First-principles data

1. FrRbHfF₆ (#186): r2SCAN volumetric mass density 5.55 g/cc, energy relative to the most stable decomposition products 22 meV per atom
2. beryllium carbonate (#40): r2SCAN volumetric mass density 2.25 g/cc, energy relative to the most stable decomposition products -46 meV per atom, energy of cohesion 6.04 eV per atom
3. CeCoSi (#129), spin polarization neglected: r2SCAN volumetric mass density 7.08 g/cc, energy of cohesion 5.01 eV per atom, DOS at E_F 2.41 per eV per atom
4. IrGa (P213): PBE volumetric mass density 14.74 g/cc, energy relative to the most stable decomposition products 12 meV per atom, energy of cohesion 5.34 eV per atom, DOS at E_F 0.37 per eV per atom
5. Na₂B₃O (#63): r2SCAN+rVV10 volumetric mass density 2.30 g/cc, energy relative to the most stable decomposition products 305 meV per atom, energy of cohesion 4.60 eV per atom, DOS at E_F 0.17 per eV per atom
6. Lu₆FeSn₂ (#189): r2SCAN volumetric mass density 9.74 g/cc, energy of cohesion 4.55 eV per atom
7. Li₇Fe₂O₂Cl₉ (#71): r2SCAN volumetric mass density 2.52 g/cc, energy relative to the most stable decomposition products 18 meV per atom, energy of cohesion 3.75 eV per atom
8. Sc₂CoBe₂ (#71): r2SCAN volumetric mass density 3.92 g/cc, energy relative to the most stable decomposition products 34 meV per atom, energy of cohesion 4.26 eV per atom, DOS at E_F 0.57 per eV per atom